Relaxed structures from a DFT study of SiH3(NiPr2) adsorbed on hydroxylated wurtzite ZnO(0001), with 5.6 bridging OH per nm²

They can include metastable forms and reference structures, such as a clean host or a free molecule. Learned potentials proposed many of the starting structures, and made any amorphous part.

A slab (C6H29NO54SiZn48), relaxed in r2SCAN+rVV10 with the first 54 atoms held:
139
Lattice="11.174 0 0 -5.587 9.677 0 0 0 33" pbc="T T F"
H 0.863 1.576 5
H 6.45 1.576 5
H 0.863 4.802 5
H 6.45 4.801 5
H 0.863 8.027 5
H 6.45 8.027 5
O 0.86 1.577 5.964
O 6.447 1.577 5.964
O 3.672 3.197 5.997
O 9.259 3.197 5.997
O 0.86 4.803 5.964
O 6.447 4.803 5.964
O -1.915 6.423 5.997
O 3.672 6.423 5.997
O 0.86 8.028 5.964
O 6.447 8.029 5.964
O -1.915 9.648 5.997
O 3.672 9.649 5.997
Zn 4.475 1.585 6.592
Zn 10.062 1.585 6.592
Zn 1.898 3.19 6.626
Zn 7.486 3.19 6.626
Zn -1.112 4.81 6.592
Zn 4.475 4.81 6.592
Zn -3.688 6.416 6.626
Zn 1.899 6.416 6.626
Zn -1.112 8.036 6.592
Zn 4.475 8.036 6.592
Zn -3.688 9.642 6.626
Zn 1.898 9.642 6.626
O 4.606 1.587 8.586
O 10.193 1.587 8.586
O 1.752 3.179 8.559
O 7.339 3.179 8.559
O -0.981 4.812 8.586
O 4.606 4.812 8.586
O 1.752 6.405 8.559
O 7.339 6.405 8.559
O -0.981 8.038 8.586
O 4.606 8.038 8.586
O -3.836 9.63 8.559
O 1.752 9.63 8.559
Zn 3.638 3.2 9.166
Zn 9.225 3.2 9.166
Zn -1.949 6.425 9.166
Zn 3.638 6.425 9.166
Zn -1.949 9.651 9.166
Zn 3.638 9.651 9.166
Zn 0.864 1.565 9.272
Zn 6.451 1.565 9.272
Zn 0.864 4.791 9.272
Zn 6.451 4.79 9.272
Zn 0.864 8.016 9.272
Zn 6.451 8.016 9.272
O 3.607 3.162 11.129
O 9.206 3.207 11.13
O -2.006 6.369 11.126
O 3.573 6.419 11.131
O -1.988 9.612 11.123
O 3.605 9.671 11.135
O 0.892 1.55 11.233
O 6.464 1.594 11.225
O 6.438 4.822 11.21
O 6.464 8.027 11.219
O 0.893 8.057 11.234
O 0.881 4.811 11.254
Zn 4.554 1.541 11.712
Zn 10.158 1.602 11.731
Zn 4.537 4.801 11.695
Zn -1.04 7.985 11.676
Zn 4.555 8.035 11.681
Zn -1.03 4.803 11.797
Zn 7.388 0 11.922
Zn 1.795 3.171 11.901
Zn 7.382 3.228 11.875
Zn 1.776 6.443 11.945
Zn 7.361 6.415 11.941
Zn -3.782 9.61 11.95
O 4.45 4.771 13.622
O -1.04 7.859 13.582
O 4.485 8.036 13.601
O 4.546 1.447 13.651
O 10.161 1.644 13.67
O -0.999 4.768 13.75
O 7.372 3.288 13.838
O 7.4 0.086 13.949
O 1.832 3.133 13.9
O 7.307 6.407 13.912
O -3.738 9.561 13.947
O 1.756 6.506 13.993
Zn 9.321 0 14.342
Zn 3.74 3.097 14.313
Zn 3.695 6.42 14.336
Zn 6.335 1.701 14.434
Zn 9.227 3.193 14.438
Zn 0.858 4.774 14.408
Zn -1.977 6.362 14.427
Zn 0.708 8.166 14.442
Zn -1.828 9.483 14.395
Zn 0.769 1.456 14.491
Zn 6.221 4.818 14.548
Zn 6.231 7.986 14.584
O 5.36 3.105 15.638
O 5.245 6.364 15.695
O 5.267 9.527 15.674
O -0.411 9.186 15.815
H 0.454 2.435 15.936
H -1.645 2.985 16.085
O -1.444 6.517 16.307
O 0.382 4.764 16.37
H -0.337 5.521 16.447
H -0.748 8.468 16.378
H 5.253 2.982 16.586
H 5.11 6.369 16.647
H 5.21 9.673 16.623
H 1.796 1.409 16.811
H -2.114 6.251 16.944
Si -0.212 3.321 17.032
H 3.253 3.197 17.656
H 4.007 1.587 17.829
C 1.844 1.574 17.894
H -1.214 3.897 17.981
H -3.028 9.227 18.138
C 3.195 2.235 18.174
N 0.708 2.44 18.223
H -4.777 9.39 18.356
C 1.774 0.192 18.545
H 3.341 2.417 19.242
H 1.916 0.237 19.627
H 1.72 4.535 19.627
H -0.023 4.806 19.628
C 0.556 2.707 19.673
H 9.563 2.698 19.786
H 10.307 1.11 20.006
C 0.772 4.178 20.032
H 1.353 2.15 20.173
C -0.763 2.173 20.226
H 0.789 4.306 21.117
H -0.806 2.306 21.31

A slab (C6H29NO54SiZn48), relaxed in r2SCAN+rVV10 with the first 54 atoms held:
139
Lattice="11.174 0 0 -5.587 9.677 0 0 0 33" pbc="T T F"
H 0.863 1.576 5
H 6.45 1.576 5
H 0.863 4.802 5
H 6.45 4.801 5
H 0.863 8.027 5
H 6.45 8.027 5
O 0.86 1.577 5.964
O 6.447 1.577 5.964
O 3.672 3.197 5.997
O 9.259 3.197 5.997
O 0.86 4.803 5.964
O 6.447 4.803 5.964
O -1.915 6.423 5.997
O 3.672 6.423 5.997
O 0.86 8.028 5.964
O 6.447 8.029 5.964
O -1.915 9.648 5.997
O 3.672 9.649 5.997
Zn 4.475 1.585 6.592
Zn 10.062 1.585 6.592
Zn 1.898 3.19 6.626
Zn 7.486 3.19 6.626
Zn -1.112 4.81 6.592
Zn 4.475 4.81 6.592
Zn -3.688 6.416 6.626
Zn 1.899 6.416 6.626
Zn -1.112 8.036 6.592
Zn 4.475 8.036 6.592
Zn -3.688 9.642 6.626
Zn 1.898 9.642 6.626
O 4.606 1.587 8.586
O 10.193 1.587 8.586
O 1.752 3.179 8.559
O 7.339 3.179 8.559
O -0.981 4.812 8.586
O 4.606 4.812 8.586
O 1.752 6.405 8.559
O 7.339 6.405 8.559
O -0.981 8.038 8.586
O 4.606 8.038 8.586
O -3.836 9.63 8.559
O 1.752 9.63 8.559
Zn 3.638 3.2 9.166
Zn 9.225 3.2 9.166
Zn -1.949 6.425 9.166
Zn 3.638 6.425 9.166
Zn -1.949 9.651 9.166
Zn 3.638 9.651 9.166
Zn 0.864 1.565 9.272
Zn 6.451 1.565 9.272
Zn 0.864 4.791 9.272
Zn 6.451 4.79 9.272
Zn 0.864 8.016 9.272
Zn 6.451 8.016 9.272
O 9.169 0.033 11.138
O 9.206 3.176 11.125
O -1.97 6.366 11.125
O 3.639 6.425 11.127
O -2 9.609 11.147
O 0.9 1.589 11.246
O 6.417 1.559 11.197
O 3.605 3.237 11.157
O 0.88 4.814 11.248
O 6.473 4.771 11.211
O 0.839 8.019 11.216
O 6.482 8.034 11.221
Zn 4.557 8.081 11.635
Zn 4.524 1.576 11.687
Zn 10.172 1.615 11.799
Zn -1.039 4.769 11.786
Zn 4.599 4.83 11.778
Zn -1.061 7.98 11.764
Zn 7.386 3.142 11.88
Zn 1.794 3.207 11.943
Zn 1.82 6.449 11.869
Zn 7.39 6.385 11.88
Zn -3.806 9.645 11.944
Zn 1.739 9.638 11.888
O 4.414 1.563 13.617
O 4.539 8.198 13.554
O -1.002 4.658 13.727
O 4.662 4.905 13.742
O -1.158 7.884 13.699
O -0.931 1.641 13.753
O 7.368 2.994 13.811
O 7.342 6.384 13.83
O 1.913 6.521 13.85
O 1.677 9.61 13.859
O 1.824 3.278 13.99
O -3.842 9.634 13.991
Zn 9.157 0.086 14.192
Zn 3.79 3.262 14.307
Zn 0.81 4.987 14.317
Zn 3.803 6.552 14.324
Zn 6.311 7.934 14.32
Zn -1.889 9.572 14.321
Zn 6.202 1.528 14.531
Zn -1.937 6.228 14.546
Zn 0.835 1.639 14.584
Zn 9.173 3.161 14.611
Zn 6.525 4.649 14.565
Zn 0.647 8.023 14.562
O 5.342 3.168 15.695
O -0.069 6.396 15.693
O -0.332 9.64 15.689
O 8.245 4.819 15.764
O 5.039 7.196 15.863
H 9.553 2.261 16.121
H 0.131 3.754 16.177
H -3.791 9.22 16.154
O 4.017 9.598 16.156
H 2.699 3.579 16.296
H 4.39 8.679 16.297
H 5.362 6.595 16.542
H 5.261 3.091 16.649
H -0.421 9.654 16.645
H 8.286 4.722 16.718
H -0.072 6.365 16.653
N 0.647 1.862 16.881
H 1.96 5.061 16.891
H 2.71 1.672 17.145
C 0.658 3.366 17.056
C 2.053 3.986 17.072
Si 10.159 1.111 17.224
C -3.654 9.387 17.223
H -2.652 9.038 17.487
C 1.818 1.194 17.564
H -4.381 8.782 17.76
H 2.557 3.857 18.031
H -1.205 3.743 18.121
H 10.672 0.076 18.202
H 9.201 1.732 18.194
C -0.136 3.891 18.258
H 0.048 4.963 18.373
C 1.869 1.358 19.084
H 0.154 3.407 19.19
H 1.988 2.393 19.398
H 2.724 0.798 19.473
H 0.966 0.954 19.544

A slab (C6H29NO54SiZn48), relaxed in r2SCAN+rVV10 with the first 54 atoms held:
139
Lattice="11.174 0 0 -5.587 9.677 0 0 0 33" pbc="T T F"
H 0.863 1.576 5
H 6.45 1.576 5
H 0.863 4.802 5
H 6.45 4.801 5
H 0.863 8.027 5
H 6.45 8.027 5
O 0.86 1.577 5.964
O 6.447 1.577 5.964
O 3.672 3.197 5.997
O 9.259 3.197 5.997
O 0.86 4.803 5.964
O 6.447 4.803 5.964
O -1.915 6.423 5.997
O 3.672 6.423 5.997
O 0.86 8.028 5.964
O 6.447 8.029 5.964
O -1.915 9.648 5.997
O 3.672 9.649 5.997
Zn 4.475 1.585 6.592
Zn 10.062 1.585 6.592
Zn 1.898 3.19 6.626
Zn 7.486 3.19 6.626
Zn -1.112 4.81 6.592
Zn 4.475 4.81 6.592
Zn -3.688 6.416 6.626
Zn 1.899 6.416 6.626
Zn -1.112 8.036 6.592
Zn 4.475 8.036 6.592
Zn -3.688 9.642 6.626
Zn 1.898 9.642 6.626
O 4.606 1.587 8.586
O 10.193 1.587 8.586
O 1.752 3.179 8.559
O 7.339 3.179 8.559
O -0.981 4.812 8.586
O 4.606 4.812 8.586
O 1.752 6.405 8.559
O 7.339 6.405 8.559
O -0.981 8.038 8.586
O 4.606 8.038 8.586
O -3.836 9.63 8.559
O 1.752 9.63 8.559
Zn 3.638 3.2 9.166
Zn 9.225 3.2 9.166
Zn -1.949 6.425 9.166
Zn 3.638 6.425 9.166
Zn -1.949 9.651 9.166
Zn 3.638 9.651 9.166
Zn 0.864 1.565 9.272
Zn 6.451 1.565 9.272
Zn 0.864 4.791 9.272
Zn 6.451 4.79 9.272
Zn 0.864 8.016 9.272
Zn 6.451 8.016 9.272
O 3.592 3.223 11.126
O 9.191 3.166 11.132
O -2.016 6.417 11.13
O 3.579 6.466 11.126
O 3.621 9.634 11.134
O -1.983 9.673 11.13
O 0.899 1.6 11.23
O 6.46 1.555 11.223
O 0.879 4.794 11.221
O 6.477 4.772 11.234
O 0.85 8.004 11.21
O 6.469 8.017 11.255
Zn 4.55 1.619 11.711
Zn 10.168 1.565 11.725
Zn -1.031 4.803 11.677
Zn 4.544 4.848 11.675
Zn -1.051 8.036 11.692
Zn 4.558 8.03 11.791
Zn 7.387 3.15 11.916
Zn 1.771 6.408 11.94
Zn 7.362 6.385 11.946
Zn 1.792 9.599 11.868
Zn -3.795 9.658 11.909
Zn 1.801 3.211 11.971
O -1.105 4.802 13.594
O 4.542 4.967 13.582
O -1.136 8.06 13.619
O 10.187 1.53 13.663
O 4.545 1.706 13.651
O 4.584 8.06 13.748
O 1.792 9.546 13.834
O 1.829 0.018 13.908
O 7.399 3.067 13.938
O 1.715 6.421 13.911
O 1.841 3.257 13.972
O 7.339 6.327 13.997
Zn 3.743 0.055 14.308
Zn 9.314 3.161 14.336
Zn -1.894 6.414 14.335
Zn 6.336 1.458 14.434
Zn 3.756 3.344 14.403
Zn 6.294 4.666 14.437
Zn 3.604 6.463 14.424
Zn 6.442 8.058 14.417
Zn 3.654 9.656 14.377
Zn 0.636 8.011 14.546
Zn 0.765 1.68 14.562
Zn 0.636 4.84 14.584
O 5.381 0.042 15.628
O -0.361 3.315 15.679
O -0.346 6.467 15.695
O 5.194 3.632 15.805
H 9.594 0.31 16.028
H 0.556 0.744 16.067
O 4.15 6.296 16.297
H 4.856 4.336 16.382
H 5.225 7.31 16.436
O 5.924 8.09 16.364
H 5.267 0.147 16.576
H -0.418 3.191 16.63
H -0.481 6.464 16.646
H 2.643 0.173 16.741
H 1.755 2.626 16.855
H 3.491 6.561 16.945
Si 5.255 9.496 17.035
C 2.786 0.232 17.823
H 4.162 8.827 17.834
C 1.896 2.581 17.937
H 3.789 0.624 18.016
H 2.897 2.966 18.154
H -2.873 8.896 18.224
N 0.381 0.607 18.414
H 1.167 3.246 18.403
C 1.752 1.155 18.468
H 9.907 0.111 19.54
H 2.015 1.2 19.528
C -0.254 0.468 19.737
H -0.913 2.529 19.849
H 6.026 8.127 20.085
C -0.382 1.802 20.468
C -5.158 9.086 20.604
H 0.591 2.224 20.732
H -4.126 9.356 20.842
H -0.942 1.671 21.396
H 5.485 8.964 21.551

A slab (C6H29NO54SiZn48), relaxed in r2SCAN+rVV10 with the first 54 atoms held:
139
Lattice="11.174 0 0 -5.587 9.677 0 0 0 33" pbc="T T F"
H 0.863 1.576 5
H 6.45 1.576 5
H 0.863 4.802 5
H 6.45 4.801 5
H 0.863 8.027 5
H 6.45 8.027 5
O 0.86 1.577 5.964
O 6.447 1.577 5.964
O 3.672 3.197 5.997
O 9.259 3.197 5.997
O 0.86 4.803 5.964
O 6.447 4.803 5.964
O -1.915 6.423 5.997
O 3.672 6.423 5.997
O 0.86 8.028 5.964
O 6.447 8.029 5.964
O -1.915 9.648 5.997
O 3.672 9.649 5.997
Zn 4.475 1.585 6.592
Zn 10.062 1.585 6.592
Zn 1.898 3.19 6.626
Zn 7.486 3.19 6.626
Zn -1.112 4.81 6.592
Zn 4.475 4.81 6.592
Zn -3.688 6.416 6.626
Zn 1.899 6.416 6.626
Zn -1.112 8.036 6.592
Zn 4.475 8.036 6.592
Zn -3.688 9.642 6.626
Zn 1.898 9.642 6.626
O 4.606 1.587 8.586
O 10.193 1.587 8.586
O 1.752 3.179 8.559
O 7.339 3.179 8.559
O -0.981 4.812 8.586
O 4.606 4.812 8.586
O 1.752 6.405 8.559
O 7.339 6.405 8.559
O -0.981 8.038 8.586
O 4.606 8.038 8.586
O -3.836 9.63 8.559
O 1.752 9.63 8.559
Zn 3.638 3.2 9.166
Zn 9.225 3.2 9.166
Zn -1.949 6.425 9.166
Zn 3.638 6.425 9.166
Zn -1.949 9.651 9.166
Zn 3.638 9.651 9.166
Zn 0.864 1.565 9.272
Zn 6.451 1.565 9.272
Zn 0.864 4.791 9.272
Zn 6.451 4.79 9.272
Zn 0.864 8.016 9.272
Zn 6.451 8.016 9.272
O 9.207 -0.001 11.14
O 3.591 3.223 11.137
O -1.942 6.41 11.125
O 3.636 6.442 11.111
O 6.421 1.65 11.2
O 9.205 3.152 11.175
O 0.889 4.788 11.216
O 6.426 4.766 11.218
O 6.491 8.027 11.22
O 0.852 8.056 11.199
O -1.966 9.615 11.173
O 0.865 1.534 11.255
Zn 4.532 1.603 11.726
Zn -1.02 4.788 11.719
Zn 4.575 8.048 11.698
Zn 7.341 0.023 11.791
Zn 4.535 4.83 11.8
Zn 1.808 6.446 11.815
Zn 7.391 6.365 11.816
Zn -1.014 7.998 11.818
Zn 10.16 1.565 11.858
Zn 1.784 3.16 11.9
Zn 7.378 3.202 11.972
Zn -3.778 9.619 11.953
O 4.626 8.126 13.629
O 7.287 0.175 13.717
O 4.43 1.634 13.661
O -0.96 4.768 13.658
O 4.429 4.929 13.737
O 1.787 6.512 13.745
O 7.417 6.29 13.752
O -0.969 7.923 13.79
O 10.187 1.495 13.882
O 1.738 3.13 13.893
O 7.424 3.231 13.963
O -3.75 9.542 14.01
Zn 0.879 4.908 14.268
Zn 6.415 7.844 14.333
Zn -1.777 9.606 14.342
Zn 3.516 9.566 14.273
Zn -1.842 3.19 14.373
Zn 3.656 3.274 14.434
Zn -1.917 6.329 14.428
Zn 6.236 1.681 14.543
Zn 3.665 6.603 14.507
Zn 0.908 8.189 14.521
Zn 0.843 1.48 14.61
Zn 6.265 4.833 14.594
O 2.68 8.098 15.631
O 5.424 0.036 15.694
O 5.319 3.248 15.707
O 5.541 6.546 15.696
H 0.917 5.089 15.971
O -0.757 3.499 16.222
H 2.38 3.565 16.299
H -1.208 4.44 16.329
O -1.992 5.702 16.26
H 2.985 1.541 16.355
H -3.884 8.906 16.421
H 4.758 9.401 16.361
H 9.414 1.252 16.49
H 5.663 6.584 16.648
H 2.727 8.168 16.587
H 5.386 0.096 16.652
H 5.228 3.275 16.663
Si 0.894 3.605 16.695
N 0.972 1.738 16.851
H -1.737 6.322 16.947
H -2.201 8.99 16.938
C 9.976 0.496 17.043
C 2.331 1.19 17.164
C -3.212 9.334 17.168
H 9.293 0.015 17.749
C -0.044 1.13 17.789
H 0.935 4.18 18.065
H -3.476 8.913 18.14
H 0.471 0.313 18.297
C 2.924 1.713 18.471
H -1.196 2.838 18.509
H 2.991 2.801 18.476
H 3.929 1.303 18.613
C -0.571 2.037 18.903
H 2.322 1.399 19.327
H 0.234 2.481 19.487
H 9.995 1.429 19.576

A slab (C6H29NO54SiZn48), relaxed in r2SCAN+rVV10 with the first 54 atoms held:
139
Lattice="11.174 0 0 -5.587 9.677 0 0 0 33" pbc="T T F"
H 0.863 1.576 5
H 6.45 1.576 5
H 0.863 4.802 5
H 6.45 4.801 5
H 0.863 8.027 5
H 6.45 8.027 5
O 0.86 1.577 5.964
O 6.447 1.577 5.964
O 3.672 3.197 5.997
O 9.259 3.197 5.997
O 0.86 4.803 5.964
O 6.447 4.803 5.964
O -1.915 6.423 5.997
O 3.672 6.423 5.997
O 0.86 8.028 5.964
O 6.447 8.029 5.964
O -1.915 9.648 5.997
O 3.672 9.649 5.997
Zn 4.475 1.585 6.592
Zn 10.062 1.585 6.592
Zn 1.898 3.19 6.626
Zn 7.486 3.19 6.626
Zn -1.112 4.81 6.592
Zn 4.475 4.81 6.592
Zn -3.688 6.416 6.626
Zn 1.899 6.416 6.626
Zn -1.112 8.036 6.592
Zn 4.475 8.036 6.592
Zn -3.688 9.642 6.626
Zn 1.898 9.642 6.626
O 4.606 1.587 8.586
O 10.193 1.587 8.586
O 1.752 3.179 8.559
O 7.339 3.179 8.559
O -0.981 4.812 8.586
O 4.606 4.812 8.586
O 1.752 6.405 8.559
O 7.339 6.405 8.559
O -0.981 8.038 8.586
O 4.606 8.038 8.586
O -3.836 9.63 8.559
O 1.752 9.63 8.559
Zn 3.638 3.2 9.166
Zn 9.225 3.2 9.166
Zn -1.949 6.425 9.166
Zn 3.638 6.425 9.166
Zn -1.949 9.651 9.166
Zn 3.638 9.651 9.166
Zn 0.864 1.565 9.272
Zn 6.451 1.565 9.272
Zn 0.864 4.791 9.272
Zn 6.451 4.79 9.272
Zn 0.864 8.016 9.272
Zn 6.451 8.016 9.272
O 3.602 3.218 11.135
O -1.93 6.381 11.139
O 3.607 6.452 11.115
O 3.616 9.67 11.135
O 6.426 1.627 11.194
O 9.199 3.171 11.171
O 0.89 4.801 11.211
O 6.421 4.788 11.21
O 6.486 8.017 11.224
O 0.867 8.052 11.201
O -1.977 9.603 11.157
O 0.867 1.551 11.283
Zn 4.535 1.584 11.702
Zn 4.564 8.044 11.712
Zn 7.35 0.011 11.822
Zn 10.128 1.571 11.829
Zn -0.989 4.769 11.786
Zn 4.528 4.849 11.77
Zn 7.401 6.366 11.825
Zn -1.002 7.995 11.784
Zn 1.796 3.207 11.9
Zn 7.357 3.202 11.929
Zn 1.79 6.438 11.888
Zn -3.779 9.605 11.93
O 4.427 1.576 13.628
O 4.638 8.129 13.638
O -0.904 4.695 13.735
O 4.428 4.946 13.704
O -0.964 7.918 13.744
O 7.303 0.17 13.75
O 10.138 1.511 13.849
O 7.454 6.294 13.779
O 1.763 6.505 13.814
O 1.797 3.179 13.906
O 7.319 3.239 13.896
O -3.767 9.543 14.025
Zn 0.846 1.546 14.316
Zn 3.707 3.251 14.334
Zn -1.861 6.3 14.3
Zn 9.199 3.181 14.401
Zn 6.412 7.837 14.361
Zn -1.801 9.57 14.362
Zn 3.546 9.579 14.36
Zn 6.211 1.649 14.534
Zn 3.651 6.611 14.506
Zn 0.916 8.187 14.528
Zn 6.235 4.819 14.556
Zn 0.905 4.88 14.601
O 5.261 3.199 15.684
O 5.561 6.48 15.683
O 2.785 8.184 15.673
O -0.24 9.623 15.686
H 0.488 1.844 16.189
H 0.976 5.091 16.173
O -1.668 3.344 16.34
H -1.747 4.972 16.437
O -1.631 5.97 16.35
H -0.662 6.022 16.464
H 5.156 3.172 16.638
H 5.65 6.511 16.639
H 2.888 8.235 16.626
H -0.31 9.637 16.644
H 7.539 0.388 17.148
H 7.533 2.154 17.12
Si -0.548 2.521 17.126
H 4.8 8.264 17.35
C 7.514 1.28 17.776
H 0.711 0.393 17.979
N 9.98 1.182 18.002
H 0.31 3.38 17.988
H 6.575 1.289 18.337
C 4.957 8.482 18.407
C 10.972 0.261 18.576
C 8.704 1.318 18.731
H 5.722 7.806 18.797
H 4.03 8.273 18.949
H 8.663 3.473 18.966
H 8.626 0.45 19.394
C 8.64 2.579 19.597
C 0.168 0.562 20.03
H 0.51 1.591 20.142
H 7.712 2.605 20.173
H 9.477 2.632 20.294
H -4.62 9.573 20.361
H 10.49 0.408 20.696

A slab (H12O54Zn48), relaxed in r2SCAN+rVV10 with the first 54 atoms held:
114
Lattice="11.174 0 0 -5.587 9.677 0 0 0 29" pbc="T T F"
H 0.863 1.576 5
H 6.45 1.576 5
H 0.863 4.802 5
H 6.45 4.801 5
H 0.863 8.027 5
H 6.45 8.027 5
O 0.86 1.577 5.964
O 6.447 1.577 5.964
O 3.672 3.197 5.997
O 9.259 3.197 5.997
O 0.86 4.803 5.964
O 6.447 4.803 5.964
O -1.915 6.423 5.997
O 3.672 6.423 5.997
O 0.86 8.028 5.964
O 6.447 8.029 5.964
O -1.915 9.648 5.997
O 3.672 9.649 5.997
Zn 4.475 1.585 6.592
Zn 10.062 1.585 6.592
Zn 1.898 3.19 6.626
Zn 7.486 3.19 6.626
Zn -1.112 4.81 6.592
Zn 4.475 4.81 6.592
Zn -3.688 6.416 6.626
Zn 1.899 6.416 6.626
Zn -1.112 8.036 6.592
Zn 4.475 8.036 6.592
Zn -3.688 9.642 6.626
Zn 1.898 9.642 6.626
O 4.606 1.587 8.586
O 10.193 1.587 8.586
O 1.752 3.179 8.559
O 7.339 3.179 8.559
O -0.981 4.812 8.586
O 4.606 4.812 8.586
O 1.752 6.405 8.559
O 7.339 6.405 8.559
O -0.981 8.038 8.586
O 4.606 8.038 8.586
O -3.836 9.63 8.559
O 1.752 9.63 8.559
Zn 3.638 3.2 9.166
Zn 9.225 3.2 9.166
Zn -1.949 6.425 9.166
Zn 3.638 6.425 9.166
Zn -1.949 9.651 9.166
Zn 3.638 9.651 9.166
Zn 0.864 1.565 9.272
Zn 6.451 1.565 9.272
Zn 0.864 4.791 9.272
Zn 6.451 4.79 9.272
Zn 0.864 8.016 9.272
Zn 6.451 8.016 9.272
O 9.17 3.143 11.128
O 3.594 3.229 11.144
O -1.947 6.403 11.128
O 3.606 6.436 11.118
O 3.592 9.622 11.109
O 6.423 1.643 11.2
O 0.889 4.808 11.221
O 6.454 4.797 11.233
O 0.855 8.034 11.207
O 6.508 8.028 11.24
O -1.998 9.618 11.166
O 0.888 1.574 11.259
Zn 10.134 1.543 11.723
Zn 4.529 1.589 11.701
Zn -1.03 4.758 11.678
Zn 4.581 8.029 11.696
Zn 7.333 0.009 11.803
Zn 4.552 4.844 11.768
Zn -1.022 8.011 11.788
Zn 1.791 3.21 11.932
Zn 1.799 6.442 11.902
Zn 7.417 6.381 11.892
Zn 7.375 3.199 11.976
Zn -3.801 9.644 11.986
O 4.424 1.601 13.632
O -1.028 4.616 13.592
O 4.65 8.071 13.619
O 7.258 0.14 13.729
O 10.103 1.38 13.654
O 4.488 4.942 13.707
O -0.992 7.955 13.745
O 7.517 6.328 13.871
O 1.781 6.484 13.864
O 7.393 3.213 13.968
O 1.782 3.255 13.969
O -3.821 9.643 14.09
Zn 3.711 3.272 14.329
Zn 3.52 9.525 14.272
Zn 9.303 3.042 14.4
Zn 0.744 4.911 14.396
Zn -1.764 6.265 14.369
Zn 6.427 7.884 14.376
Zn -1.84 9.603 14.363
Zn 6.212 1.646 14.529
Zn 0.694 1.663 14.48
Zn 3.69 6.595 14.519
Zn 0.879 8.185 14.539
Zn 6.286 4.826 14.579
O 5.275 3.223 15.695
O 5.542 6.517 15.709
O 2.779 8.206 15.679
O -0.248 9.66 15.706
O -0.532 2.572 15.845
O -0.454 5.737 15.851
H -0.271 3.323 16.389
H -0.13 6.387 16.481
H 2.907 8.373 16.616
H 5.259 0.035 16.662
H 5.173 3.196 16.65
H 5.563 6.583 16.667
